At the r2SCAN+rVV10 level, the BaO(100)/AlSb(100) interface shows a work of separation per unit area of 1.20 J m⁻², a closest atomic contact across the interface of 1.76 Å and an interface dipole barrier of -3.51 eV.

At the r2SCAN+rVV10 level, the RuO2(101)/GeS(100) interface (remark: this method failed a lab check: work of separation) shows a work of separation per unit area of 0.989 J m⁻².

At the r2SCAN+rVV10 level, the NbP(103)/CuAl2(211) interface shows a work of separation per unit area of 2.23 J m⁻², a closest atomic contact across the interface of 2.27 Å and a V_CPD of 0.727 eV.

At the r2SCAN+rVV10 level, F-43m TiPtSn(110) on Fddd InOF(101) shows a work of separation per unit area of 2.01 J m⁻², a closest atomic contact across the interface of 1.81 Å and an interface dipole barrier of -0.361 eV.

According to r2SCAN+rVV10, the BeSe(110)/B(01-12) interface has a work of separation per unit area of 1.69 J m⁻², a closest atomic contact across the interface of 1.80 Å and an interface dipole barrier of -0.459 eV.

At the r2SCAN+rVV10 level, the PbSe(110)/Cu3TaS4(110) interface shows a work of separation per unit area of 0.756 J m⁻², a closest atomic contact across the interface of 2.36 Å and an interface dipole barrier of -0.339 eV.

At the r2SCAN+rVV10 level, Im-3m Li(100) on Pnma ZrPtGe(100) shows a work of separation per unit area of 2.46 J m⁻², a closest atomic contact across the interface of 2.52 Å and a V_CPD of -2.03 eV.

According to r2SCAN+rVV10, the SrMoO4(001)/WO3(001) interface has a work of separation per unit area of 0.651 J m⁻², a closest atomic contact across the interface of 2.23 Å and an interface dipole barrier of -0.528 eV.